Calculated properties

Within r2SCAN+rVV10, a neutral Nb-on-Te antisite defect (NbTe) (site 4 of 8) in trigonal MoNbTe8W2 (space group P3m1, trigonal) (36-atom cell) is found to have a density of states within about 0.4 eV of the Fermi level of 0.320 states/eV per atom.
Within r2SCAN+rVV10, Au2N4TeSe (space group P1) is found to have a mean electron mass of 0.78 electron masses.
pyrite-type CdO2 was studied in WC, where its volume equals 12.5 Å³ per atom.
Within DFT-r2SCAN, tetragonal BaInMgPt2 (space group I-4m2, tetragonal) is found to have a lattice constant a of 4.424 Å and a lattice constant c of 11.96 Å.
Within DFT-HSE06, a neutral Ir-on-Sb antisite defect (IrSb) in triclinic BiIrSb (space group P-1, triclinic) (36-atom cell) is found to have a computed widest gap near the Fermi level of 0.370 eV and a computed gap between filled and empty levels of 0.370 eV.
Within r2SCAN+SOC, a neutral Ag-on-Au antisite defect (AgAu) (site 1 of 3) in orthorhombic AgAu4Ga3Sr2 (space group C222, orthorhombic) (30-atom cell) is found to have a density of states within about 0.4 eV of the Fermi level of 0.401 states/eV per atom.
Within PET-OMAD-S (machine-learned potential), monoclinic Au2BiInSn (space group C2/m, monoclinic) is found to have an energy of formation of -0.12 eV per atom.
Within DFT-r2SCAN, a (010)-oriented monoclinic NdO2 surface (space group C2/m, monoclinic) (4.0 Å film) is found to have a largest spin moment on one atom of 2.852 μB.
S substituting for O (site 7 of 9) in Y2Sc4O9 (space group Cm) (5.56% S) was studied in HSE12s, where its computed widest gap near the Fermi level equals 4.775 eV and its computed gap between filled and empty levels equals 4.775 eV.
orthorhombic Ga3PtSr (space group Cmcm, orthorhombic) was studied in rev-vdW-DF2 (remark: doubtful: it includes the strain energy of another functional's geometry), where its energy of formation equals -0.69 eV per atom.
tetragonal AgCuScY (space group P4mm, tetragonal) was studied in DFT-HSE06, where its density of states within about 0.2 eV of the Fermi level equals 0.524 states/eV per atom and its mean Fermi velocity equals 5.004 10⁵ m/s.
a (100)-oriented scheelite-type IO4Rb surface (9.0 Å film) was studied in TM, where its electron affinity equals 4.65 eV.
Within DFT-PBEsol, a Cd-for-Nb substitution (CdNb) in WC-type NNb (1 in 18) is found to have a substitution energy of 5.11 eV.
Within r2SCAN+SOC, a neutral In vacancy defect (VIn) in cubic AgInZn4 (space group F-43m, cubic) (24-atom cell, from the pure elements) (remark: doubtful) is found to have a defect formation energy of -0.10 eV.
Within MACE-MPA-0 (machine-learned potential), a (100)-oriented tetragonal BiNY2 surface (space group P4/nmm, tetragonal) (11.3 Å film) is found to have a surface energy of 0.94 J/m².
tetragonal Co2FeGa (space group P4/mmm, tetragonal) was studied in DFT-PBEsol, where its lattice constant a equals 3.941 Å and its lattice constant c equals 2.893 Å.